- atomic Ni adsorbed on Ni(111): rev-vdW-DF2 sum of net atomic Bader charges over the adsorbate 0.08 e, work function change upon adsorption at one adsorbate per 0.85 nm² -0.45 eV, wavenumber of the stiffest harmonic adsorbate mode 220 cm⁻¹